Simulation summary

BiLaLuP [R3m, No. 160]; DFT-r2SCAN; volume 28.4 Å³ per atom
VMoB2 [Amm2]; r2SCAN+rVV10 (remark: doubtful: it includes the strain energy of another functional's geometry); energy of formation -0.74 eV per atom